Simulation summary

We ran r2SCAN+U on CoSn(SO4)2 [P-1, No. 2] and found that its elastic stiffness C24 is 10.5 GPa, its elastic stiffness C25 is 6.5 GPa, its elastic stiffness C26 is -20.0 GPa, its elastic stiffness C34 is 1.8 GPa, its elastic stiffness C35 is 4.7 GPa and its elastic stiffness C36 is -17.0 GPa. We ran DFT (r2SCAN) on CrAu5 [Cmmm, No. 65] and found that its elastic stiffness C44 is 56.9 GPa, its elastic stiffness C55 is 35.2 GPa and its elastic stiffness C66 is 27.3 GPa. When Gd2ZnO4 [C2/m, No. 12] is calculated with DFT (r2SCAN), the elastic stiffness C44 is 32.8 GPa, the elastic stiffness C55 is 61.1 GPa, the elastic stiffness C66 is 72.2 GPa, the elastic stiffness C15 is -39.0 GPa, the elastic stiffness C25 is -23.8 GPa and the elastic stiffness C35 is -18.0 GPa. When ScRh2Al [Fm-3m, No. 225] is calculated with DFT (r2SCAN), the elastic stiffness C11 is 324 GPa, the elastic stiffness C12 is 108 GPa and the elastic stiffness C44 is 88.4 GPa.